{"formula": "Ru (11-21) grain boundary with O at interstitial site 3", "xc": "r2SCAN (our DFT code, on a learned potential's structure)", "RA [fΩ m²]": 0.7049}
{"formula": "a Σ3(112) grain boundary in Mo with S for its roomy atom and S for its tight atom, in a 2-fold cell", "xc": "LDA (SIESTA, on a learned potential's structure, single-ζ)", "RA [fΩ m²]": 1.030}
{"formula": "a Σ11(113) grain boundary in Rh with P for its roomy atom", "xc": "LDA (CP2K, unrelaxed, minimal basis)", "RA [fΩ m²]": 0.3568}
{"formula": "Cu Σ11(113) grain boundary with C at interstitial site 1 and C substituted at the loose site in a 2-fold supercell", "xc": "LDA (SIESTA, on a learned potential's structure, single-ζ)", "RA [fΩ m²]": 0.8413}
{"formula": "Σ11(113) GB in Rh with two B interstitials (sites 1 and 2)", "xc": "LDA (SIESTA, unrelaxed, basis: double-ζ polarised, transmission mesh ang: 130)", "RA [fΩ m²]": 0.4476}
{"formula": "Σ13 coincidence site lattice boundary on the (320) plane in iridium", "xc": "r2SCAN (our DFT code, on a learned potential's structure)", "RA [fΩ m²]": 0.3554}
{"formula": "a (11-24) grain boundary in Ru with C in hole 1", "xc": "LDA (CP2K, on a learned potential's structure)", "RA [fΩ m²]": 0.6142}
{"formula": "a (11-24) grain boundary in Ru, second form, with S in hole 2", "xc": "LDA (SIESTA, on a learned potential's structure, single-ζ)", "RA [fΩ m²]": 0.7017}
{"formula": "a Σ13(510) grain boundary in Mo with C in hole 1", "xc": "LDA (CP2K, unrelaxed, minimal basis)", "RA [fΩ m²]": 0.4227}
{"formula": "Σ = 11 (113) boundary in copper whose 2-fold supercell contains a monovacancy at the most spacious atomic site and a substitutional silicon impurity at the most compressed one", "xc": "r2SCAN (CP2K, on a learned potential's structure)", "RA [fΩ m²]": 0.3944}
{"formula": "a Σ5(310) grain boundary in Rh", "xc": "LDA (SIESTA, unrelaxed, basis: double-ζ polarised, transmission mesh ang: 130)", "RA [fΩ m²]": 0.5322}
{"formula": "a (10-15) grain boundary in Ru with O in hole 3 and C for its roomy atom and S for its tight atom", "xc": "LDA (CP2K, on a learned potential's structure)", "RA [fΩ m²]": 0.8887}